crystal	case	theory	remark	⁶⁷Zn NQCC (C_Q) [MHz]
amorphous indium gallium zinc oxide with an atomic ratio of In:Ga:Zn = 1:3:2	Zn atom (bonded to 4 O; to 5 O without the defect; 2.27 Å from the defect) at an O vacancy holding one H (charge +1; as H on metal; the missing O was bonded to 2 Ga and 2 Zn; nearest metals Zn at 1.7 Å, Ga at 1.9 Å, Ga at 2.3 Å, Zn at 2.4 Å and Ga at 3.4 Å)	HSE06 on r²SCAN geometries	such values missed their lab check; a learned potential made the glass	-16.1
amorphous In-Zn oxide (In:Zn = 1:5)	Zn atom (bonded to 4 O; 2.52 Å from the defect) at interstitial H (charge +1; as a hydroxyl; nearest metals Zn at 2.2 Å, Zn at 2.3 Å, Zn at 2.4 Å, Zn at 2.5 Å and Zn at 2.6 Å)	HSE06 on r²SCAN geometries	such values missed their lab check; a learned potential made the glass; the sign means little, as η is near 1	-11.5